First-principles data

In the lab, undoped GeS2 (phase not stated) shows a band gap of 3.4 eV. Calculations on Si substituting for Ge (SiGe) (site 5 of 6) in monoclinic GeS2 (Pc) (1/12 substitution) with HSE06 hybrid DFT yield a calculated widest gap near the Fermi level of 3.566 eV and a calculated gap between filled and empty levels of 3.566 eV.